Calculated properties

PBEsol on r²SCAN+rVV10 geometries gives a free-standing (010) slab of nonpolar orthorhombic (Pbcn) ZrO2 with 2 cation layers (indices defined for lattice constants 5.0, 5.6, 5.2 Å, nothing adsorbed) (remark: not checked against measurements; the Pbcn crystal isn't quite a minimum; the film left that phase as it relaxed, and what it became depends on the search) a surface excess energy per unit area relative to the parent crystal, averaged over both sides of 1.145 J/m^2, a ΔE vs. bulk monoclinic (P21/c) of 1091.1 meV per cation and an abs. face-to-face vacuum-level offset of 0.00 eV.
one-shot HSE06 on r²SCAN+rVV10 orbitals and geometries predicts that an isolated slab with 5 metal-atom layers built from bulk ferroelectric Pca21 Hf0.5Zr0.5O2 in the (111) orientation (polar axis: c, cation order: alternating Hf/Zr planes, cell: 1×2 (91 Å²), adsorbates per cell: 1 OH⁻ (positive face) and 1 H⁺ (negative face)) (remark: not checked against measurements; includes the effect of the field from its faces' net charge) has a slab energy in excess of the bulk crystal and free H2O at 0 K, divided by the total area of both surfaces of 1.087 J/m^2, an energy above the monoclinic bulk (space group P21/c), with H2O referenced to the free molecule at 0 K of 374.1 meV per cation and an E(products) − E(reactants) per pair of charges put on the faces when the bare slab takes up H2O of -2.357 eV.